Computed values

plumboselite (Pb3O2(SeO3)) by r2SCAN+rVV10 and r2SCAN => elastic constant (C11) 93.9 GPa, elastic constant (C12) 32.4 GPa, elastic constant (C13) 21.4 GPa, elastic constant (C22) 46.2 GPa, elastic constant (C23) 19.7 GPa, elastic constant (C33) 86.5 GPa
BiSnBS4 (P21) by r2SCAN+rVV10 and r2SCAN => elastic constant (C46) 0.0 GPa
K2SrP4O12 (I-4) by DFT (r2SCAN) => elastic constant (C11) 66.3 GPa, elastic constant (C12) 5.0 GPa, elastic constant (C13) 12.2 GPa, elastic constant (C33) 64.6 GPa, elastic constant (C44) 21.4 GPa, elastic constant (C66) 20.4 GPa
C12H6N4O2Zn (Pc) by r2SCAN+rVV10 and r2SCAN => elastic constant (C46) -11.3 GPa
BaCa(BO3)F (Cm) by DFT (r2SCAN) => elastic constant (C44) 25.1 GPa, elastic constant (C55) 32.5 GPa, elastic constant (C66) 6.4 GPa, elastic constant (C15) -1.6 GPa, elastic constant (C25) -1.4 GPa, elastic constant (C35) 0.4 GPa
CH3NH3AsO2·H2O (P21) by r2SCAN+rVV10 and r2SCAN => elastic constant (C11) 25.6 GPa, elastic constant (C12) 19.0 GPa, elastic constant (C13) 17.3 GPa, elastic constant (C22) 56.7 GPa, elastic constant (C23) 16.5 GPa, elastic constant (C33) 28.6 GPa
K4CuV5O15Cl (P4) by r2SCAN and HSE06 => elastic constant (C16) -2.3 GPa
Ag2NiVS4 (P-42m) by r2SCAN+U and HSE06 => elastic constant (C11) 56.0 GPa, elastic constant (C12) 14.1 GPa, elastic constant (C13) 13.9 GPa, elastic constant (C33) 75.8 GPa, elastic constant (C44) 9.2 GPa, elastic constant (C66) 6.2 GPa
laffittite (AgHgAsS3) by DFT (r2SCAN) => elastic constant (C44) 15.6 GPa, elastic constant (C55) 13.6 GPa, elastic constant (C66) 19.4 GPa, elastic constant (C15) 5.0 GPa, elastic constant (C25) -6.7 GPa, elastic constant (C35) -6.6 GPa
Zn2TeSe (Cm) by r2SCAN+rVV10 and r2SCAN => elastic constant (C46) 7.8 GPa
ZnO (P63mc) by DFT (r2SCAN) => elastic constant (C11) 210 GPa, elastic constant (C12) 134 GPa, elastic constant (C13) 108 GPa, elastic constant (C33) 236 GPa, elastic constant (C44) 35.8 GPa
Sr3HfV2O9 (C2) by r2SCAN+U and HSE06 => elastic constant (C11) 303 GPa, elastic constant (C12) 95.5 GPa, elastic constant (C13) 100 GPa, elastic constant (C22) 307 GPa, elastic constant (C23) 104 GPa, elastic constant (C33) 300 GPa
half-Heusler FeZrTe by DFT (r2SCAN) => elastic constant (C11) 301 GPa, elastic constant (C12) 71.1 GPa, elastic constant (C44) 65.0 GPa
Y3NiAlS7 (P63) by r2SCAN and HSE06 => elastic constant (C11) 116 GPa, elastic constant (C12) 36.0 GPa, elastic constant (C13) 47.7 GPa, elastic constant (C33) 116 GPa, elastic constant (C44) 40.6 GPa
AlNb3(PO4)6 (R3) by DFT (r2SCAN) => elastic constant (C11) 207 GPa, elastic constant (C12) 81.4 GPa, elastic constant (C13) 76.1 GPa, elastic constant (C33) 79.5 GPa, elastic constant (C44) 56.7 GPa, elastic constant (C14) -10.6 GPa
Al4SnO7 (Pmn21) by DFT (r2SCAN) => elastic constant (C11) 128 GPa, elastic constant (C12) 36.7 GPa, elastic constant (C13) 11.9 GPa, elastic constant (C22) 140 GPa, elastic constant (C23) 20.1 GPa, elastic constant (C33) 90.4 GPa
CuGa5Te8 (C2) by r2SCAN+rVV10 and r2SCAN => elastic constant (C11) 75.0 GPa, elastic constant (C12) 28.5 GPa, elastic constant (C13) 10.9 GPa, elastic constant (C22) 58.5 GPa, elastic constant (C23) 28.2 GPa, elastic constant (C33) 74.9 GPa
Sn2GeSi (I-42d) by DFT (r2SCAN) => elastic constant (C11) 97.1 GPa, elastic constant (C12) 40.4 GPa, elastic constant (C13) 40.6 GPa, elastic constant (C33) 97.1 GPa, elastic constant (C44) 49.1 GPa, elastic constant (C66) 49.0 GPa
LaZnFeSnO6 (Pc) by r2SCAN+U and HSE06 => elastic constant (C11) 290 GPa, elastic constant (C12) 96.0 GPa, elastic constant (C13) 131 GPa, elastic constant (C22) 149 GPa, elastic constant (C23) 127 GPa, elastic constant (C33) 253 GPa
Mg2ZnS3 (Cc) by DFT (r2SCAN) => elastic constant (C46) -10.5 GPa
BaSrMgSbP (Cmc21) by r2SCAN+rVV10 and r2SCAN => elastic constant (C11) 83.6 GPa, elastic constant (C12) 28.8 GPa, elastic constant (C13) 27.8 GPa, elastic constant (C22) 62.3 GPa, elastic constant (C23) 21.8 GPa, elastic constant (C33) 62.9 GPa
Al2Te3 (Cc) by r2SCAN+rVV10 and r2SCAN => elastic constant (C11) 61.2 GPa, elastic constant (C12) 18.2 GPa, elastic constant (C13) 13.4 GPa, elastic constant (C22) 52.9 GPa, elastic constant (C23) 12.2 GPa, elastic constant (C33) 74.9 GPa
MgScO(BO3) (Pmc21) by DFT (r2SCAN) => elastic constant (C11) 226 GPa, elastic constant (C12) 86.7 GPa, elastic constant (C13) 79.5 GPa, elastic constant (C22) 294 GPa, elastic constant (C23) 107 GPa, elastic constant (C33) 288 GPa
Ca4ZnCoSi4O14 (P-4) by r2SCAN+U and HSE06 => elastic constant (C16) 0.4 GPa